DFT results

[r2SCAN+rVV10] PbGe2I6 [R-3]: magnetic moment = 0.00 μB per atom
[DFT-r2SCAN] TiMo2C2(10-11) surface [P-3m1, No. 164]: surface energy = 2.33 J/m²